Simulation summary

[DFT (r2SCAN)] amorphous InGaZnO₄ with a low mass density of 5.53 g cm⁻³, O atom (bonded to 1 In, 2 Ga and 1 Zn; 3.97 Å from the defect) at an O vacancy holding two H (charge 0; as two H on metals; the missing O was bonded to 2 In and 1 Zn; nearest metals In at 2.0 Å, Zn at 2.1 Å, In at 2.1 Å, Zn at 3.6 Å and Zn at 3.6 Å) (remark: such values missed their lab check; a learned potential made the glass): ¹⁷O NMR quadrupolar coupling parameter C_Q = 3.93 MHz, electric-field-gradient (EFG) asymmetry η = 0.31
[DFT (r2SCAN)] amorphous indium gallium zinc oxide with an atomic ratio of In:Ga:Zn = 2:1:3, O atom (bonded to 2 In and 2 Zn at 1.97 to 2.36 Å), defect-free, quenched sample 1 (remark: such values missed their lab check; a learned potential made the glass): ¹⁷O NMR quadrupolar coupling parameter C_Q = 2.60 MHz, electric-field-gradient (EFG) asymmetry η = 0.66
[DFT (r2SCAN)] amorphous indium gallium zinc oxide with an atomic ratio of In:Ga:Zn = 2:2:1, O atom (bonded to 1 In and 2 Ga at 1.83 to 2.29 Å), defect-free, quenched sample 8 (remark: such values missed their lab check; a learned potential made the glass): ¹⁷O NMR quadrupolar coupling parameter C_Q = 5.32 MHz, electric-field-gradient (EFG) asymmetry η = 0.43
[LAK on r2SCAN geometries] amorphous In-Ga-Zn oxide (In:Ga:Zn = 2:1:1), O atom (bonded to 2 In and 2 Zn; 3.03 Å from the defect) at an O vacancy holding two H (charge +2; as one H on metal and a hydroxyl; the missing O was bonded to 2 In and 2 Zn; nearest metals Zn at 1.9 Å, In at 2.2 Å, In at 2.2 Å, Zn at 2.6 Å and Zn at 3.5 Å) (remark: such values missed their lab check; a learned potential made the glass): ¹⁷O NMR quadrupolar coupling parameter C_Q = 1.15 MHz
[HSE06 on r2SCAN geometries] amorphous indium gallium zinc oxide with an atomic ratio of In:Ga:Zn = 3:1:2, O atom (bonded to 2 In and 2 Zn; 3.59 Å from the defect) at an O vacancy (charge +2; the missing O was bonded to 2 In and 2 Zn; nearest metals Zn at 2.1 Å, In at 2.4 Å, In at 2.5 Å, Zn at 2.5 Å and In at 3.2 Å) (remark: such values missed their lab check; a learned potential made the glass): ¹⁷O NMR quadrupolar coupling parameter C_Q = 3.54 MHz